Simulation summary

- Pca2₁ ZrO2 with Sr on 6.25% and Ta on 12.5% of the cation sites, stress-free, one quasi-random Zr26Ta4Sr2O64 cell, single domain, axis 1 the long one and 3 along the polarization as counted from fluorite: hybrid DFT (HSE06) (remark: not checked against measurements) piezoelectric charge coefficient (d33) -1.1 pm/V, piezoelectric charge coefficient (d31) -11.4 pm/V, piezoelectric charge coefficient (d32) -2.9 pm/V, piezoelectric charge coefficient (d15) -6.4 pm/V, piezoelectric charge coefficient (d24) 10.1 pm/V, effective piezoelectric coefficient d33,f of a clamped film along c -4.16 pm/V
- Hf0.75Zr0.25O2 (polar orthorhombic Pca2₁) doped with Y on 12.5% of the cation sublattice and charge-balanced by vacancies on 3.12% of O sites, stress-free, one quasi-random Hf21Zr7Y4O62 cell, single domain, axis 1 the long one and 3 along the polarization as counted from fluorite: r²SCAN+rVV10 (remark: not checked against measurements) piezoelectric charge coefficient (d33) -1.2 pm/V, piezoelectric charge coefficient (d31) 2.0 pm/V, piezoelectric charge coefficient (d32) -3.2 pm/V, piezoelectric charge coefficient (d15) 3.6 pm/V, piezoelectric charge coefficient (d24) 9.0 pm/V, effective piezoelectric coefficient d33,f of a clamped film along c -1.73 pm/V
- Pca2₁ Hf0.5Zr0.5O2 with Y on 12.5% and Mo on 6.25% of the cation sites, stress-free, one quasi-random Hf13Zr13Y4Mo2O64 cell, single domain, axis 1 the long one and 3 along the polarization as counted from fluorite: DFT-PBEsol (remark: not checked against measurements) piezoelectric charge coefficient (d33) -2.9 pm/V, piezoelectric charge coefficient (d31) -4.9 pm/V, piezoelectric charge coefficient (d32) -2.3 pm/V, piezoelectric charge coefficient (d15) -4.5 pm/V, piezoelectric charge coefficient (d24) 9.3 pm/V, effective piezoelectric coefficient d33,f of a clamped film along c -5.06 pm/V
- Pca2₁ HfO2 with Ba on 6.25% and Ta on 12.5% of the cation sites, stress-free, one quasi-random Hf26Ta4Ba2O64 cell, single domain, axis 1 the long one and 3 along the polarization as counted from fluorite: hybrid DFT (HSE06) (remark: not checked against measurements) piezoelectric charge coefficient (d33) -3.1 pm/V, piezoelectric charge coefficient (d31) -11.2 pm/V, piezoelectric charge coefficient (d32) -2.6 pm/V, piezoelectric charge coefficient (d15) -8.1 pm/V, piezoelectric charge coefficient (d24) 3.2 pm/V, effective piezoelectric coefficient d33,f of a clamped film along c -5.82 pm/V
- wurtzite GaN co-doped with Be (25% of cation sites) and Ge (25% of cation sites), stress-free, one quasi-random Ga24Be12Ge12N48 cell, single domain: hybrid DFT (HSE06) (remark: the same calculation in r2SCAN+rVV10 missed its lab check) piezoelectric charge coefficient (d33) 1.6 pm/V, piezoelectric charge coefficient (d31) -0.8 pm/V, piezoelectric charge coefficient (d15) -1.4 pm/V, effective piezoelectric coefficient d33,f of a clamped film along c 1.27 pm/V
- polar orthorhombic (Pca21) HfO2 with Y on 6.25% of the cation sites and P on 6.25% of the cation sites, stress-free, one quasi-random Hf28Y2P2O64 cell, single domain, axis 1 the long one and 3 along the polarization as counted from fluorite: DFT-PBEsol (remark: not checked against measurements) piezoelectric charge coefficient (d33) -3.9 pm/V, piezoelectric charge coefficient (d31) 0.2 pm/V, piezoelectric charge coefficient (d32) -5.0 pm/V, piezoelectric charge coefficient (d15) 2.6 pm/V, piezoelectric charge coefficient (d24) 4.2 pm/V, effective piezoelectric coefficient d33,f of a clamped film along c -5.51 pm/V
- Sr-substituted polar orthorhombic ZrO2 with Sr on 3.12% of cation sites, having compensating vacancies on 1.56% and uncompensated vacancies on 3.12% of its O sites, stress-free, one quasi-random Zr31SrO61 cell, single domain, axis 1 the long one and 3 along the polarization as counted from fluorite: r²SCAN+rVV10 (remark: not checked against measurements) piezoelectric charge coefficient (d33) -4.1 pm/V, piezoelectric charge coefficient (d31) -0.7 pm/V, piezoelectric charge coefficient (d32) -3.4 pm/V, piezoelectric charge coefficient (d15) -2.0 pm/V, piezoelectric charge coefficient (d24) 8.2 pm/V, effective piezoelectric coefficient d33,f of a clamped film along c -5.48 pm/V
- Pca2₁ Hf0.5Zr0.5O2 with Sr on 3.12% and Ta on 6.25% of the cation sites, stress-free, one quasi-random Zr15Hf14Ta2SrO64 cell, single domain, axis 1 the long one and 3 along the polarization as counted from fluorite: DFT-PBEsol (remark: not checked against measurements) piezoelectric charge coefficient (d33) -2.2 pm/V, piezoelectric charge coefficient (d31) -3.0 pm/V, piezoelectric charge coefficient (d32) -2.3 pm/V, piezoelectric charge coefficient (d15) -2.5 pm/V, piezoelectric charge coefficient (d24) 9.5 pm/V, effective piezoelectric coefficient d33,f of a clamped film along c -3.95 pm/V